Calculated properties

Ag2InBiI6 [R3] | LC-ωPBE | calculated electronic band gap: 7.15 eV
Hg2Zn3Se4Te [R3m] | DFT (PBEsol) | formation energy: -0.40 eV atom⁻¹
tetragonal B₂Nb₃ [No. 127], under uniaxial strain of +3% in the [110] direction | DFT (PBEsol) | density of states N(E) averaged over approximately E_F ± 0.2 eV: 0.268 states/eV per atom | E_strain: 13.29 meV per atom | uniaxial stress (+ tensile, − compressive): 11.61 GPa
BNH5Br [Cmc21] | HSE06+D3 | lowest photon energy hν with α ≥ 10 μm⁻¹: 7.168 eV | spectral reflectance at 589 nm: 5.915 % | refractive index at 589 nm: 1.643 | extinction coefficient at 589 nm: 0.000 | refractive index at 193 nm: 1.939 | extinction coefficient at 193 nm: 0.000